orthorhombic iron diselenide, +3% (010) biaxial strain; GLLB-SC; theoretical energy gap 0.81 eV; vs lab value: unstrained FeSe2 (Pnnm): band gap = 0.9 eV
Al1 Rh2 W1 in I4/mmm, constrained to the TaRh₂Al lattice; HSE06 hybrid DFT; density of electronic states g(E) within roughly 0.2 eV on either side of the Fermi level 0.773 states/eV per atom; ⟨v_F⟩ 3.180 10⁵ m/s